r2SCANh run on Ag2HfSO6 (Fm-3m, #225), at 7.5 GPa finished: average volume per atom = 10.0 Å³/atom
r2SCAN+D3(BJ) run on H4GeNI3 (R3, #146) (remark: doubtful: it relaxed to a cell whose proportions differ from the given one's by over 8%) finished: orientationally averaged effective hole mass (harmonic average) = 0.171 mₑ, median optical transition energy E_med = 3.841 eV
TPSS run on MnIrCoPb (F-43m), on the lattice of MnIrCoGe finished: magnetic moment = 1.25 Bohr magnetons per atom
TM run on Mg3WPt12 (P4/mmm, #123) (remark: doubtful: it includes the strain energy of another functional's geometry) finished: formation energy = -0.48 eV per atom
r2SCAN meta-GGA run on GdI3O9 (P21/c, #14) finished: shear modulus (VRH average) = 23.80 GPa, modulus of elasticity (Hill average) = 55.63 GPa, highest spin moment of any atom = 6.937 μB, VRH Poisson's ratio = 0.169, longitudinal acoustic velocity (polycrystalline average) = 3.242 km/s, vt (polycrystal) = 2.047 km/s
optPBE-vdW run on Zn2HgSe2Te (Cm, #8) finished: formation energy = -0.44 eV per atom
Stillinger-Weber (force field) run on CdHg2S2Se (R3m, #160), -1.5% biaxial strain in the (0001) plane finished: elastic strain energy = 4.267 meV/atom, mean in-plane stress σ∥ (positive = tensile) = -1.782 GPa
TASK run on Ba2CaF6 (I4/mmm, #139) finished: calculated energy band gap = 9.62 eV
DFT (PBEsol) run on L12 triiron aluminide (Pm-3m, #221) finished: density ρ = 6.925 g/cm3, ⟨dNN⟩ = 2.545 angstrom, a-axis length = 3.600 angstrom, mean bond length between the Fe site and its 12 nearest neighbours = 2.545 angstrom [observed: Fe3Al (Fm-3m): density 6.72 g/cm³]
r2SCAN-L run on ordered Cd0.125Zn0.875Te (P3m1, #156) (remark: doubtful: it includes the strain energy of another functional's geometry) finished: formation energy = -0.52 eV per atom
HSE06 hybrid DFT run on Ru3WGe4 (R3, #146) (remark: doubtful: it includes the strain energy of another functional's geometry) finished: formation energy = -0.24 eV per atom
MVS run on ordered GeS0.75Te0.25 (Amm2, #38) (remark: doubtful: the gap is so narrow that the bands may be inverted) finished: orientationally averaged effective hole mass (harmonic average) = 0.211 mₑ
HSE06+D3(BJ) run on TaPtSe3Te (Cm, #8) finished: D(E) averaged from about 0.2 eV below to about 0.2 eV above EF = 0.426 states/eV per atom
DFT (PBEsol) run on Ir6GaAl5 (Cmmm, #65), on the lattice of Co6GaAl5 finished: D(E) averaged from about 0.4 eV below to about 0.4 eV above EF = 0.236 states/eV per atom
SCAN+rVV10 run on NaBrF2 (R-3m, #166), at 15 GPa finished: orientationally averaged effective hole mass (harmonic average) = 0.776 mₑ
r2SCAN meta-GGA run on W4BC (P2/c, #13), -1.5% biaxial strain in the (100) plane finished: average volume per atom = 12.6 Å³/atom
MACE-MPA-0 (machine-learned potential) run on Pb5Se5O (C2/m) finished: formation energy = -0.48 eV per atom
optPBE-vdW run on LiTiCoSn (F-43m, #216), on the lattice of LiTiRhSn finished: bulk elastic modulus = 76 GPa
PET-OMat-S (machine-learned potential) run on TiCuNiGa (F-43m, #216) finished: formation energy = -0.41 eV per atom
TM run on SmAuO3 (Pm-3m, #221) finished: near-EF spin polarization = 91.47 %, highest spin moment of any atom = 5.266 μB
mTASK run on CuAgSb2Se4 (Pmn21), on the lattice of CuAgSb2S4 finished: calculated energy band gap = 1.04 eV
DFT (PBEsol) run on CaYZn2Ga2 (P-3m1, #164) finished: average volume per atom = 20.2 Å³/atom
HSE06 hybrid DFT run on Gd3Ag3Si2Ge (P-62m) finished: formation energy = -0.63 eV per atom
PET-OMAD-S (machine-learned potential) run on WZn7 (Fm-3m, #225) finished: bulk elastic modulus = 116 GPa
r2SCAN meta-GGA run on Y2CoNi4Si3 (P-4m2, #115), on the lattice of Y2CoNi4Ge3 (remark: doubtful) finished: magnetic moment = 0.24 Bohr magnetons per atom
DFT (PBEsol) run on Ga2BiSb (Pmm2, #25) finished: configurational energy relative to the ordered P-4m2 structure containing 17% unlike pairs = 0.563 meV/atom
N12 run on ZnInPS (R3m, #160) (remark: doubtful) finished: static dielectric constant ε0 = 11.2
MACE-MPA-0 (machine-learned potential) run on ZnSnBi2 (Pmmn, #59), -1% uniaxial strain along [001] finished: average volume per atom = 28.2 Å³/atom
r2SCAN+rVV10 run on SnSSe (Pm, #6) finished: formation energy = -0.50 eV per atom
r2SCAN meta-GGA run on CaRuPb2O6 (R-3, #148), R-3 order with 50% unlike pairs finished: D(E) averaged from about 0.4 eV below to about 0.4 eV above EF = 0.204 states/eV per atom, near-EF spin polarization = 37.65 %, highest spin moment of any atom = 1.527 μB, configurational energy relative to the ordered R-3 structure containing 57% unlike pairs = 61.20 meV/atom
HSE06 hybrid DFT run on Zr3TaMo8 (R3m) finished: formation energy = -0.10 eV per atom
r2SCAN meta-GGA run on MnPd2Al (I4/mmm, #139), on the lattice of MnPd2Ga finished: magnetic moment = 1.08 Bohr magnetons per atom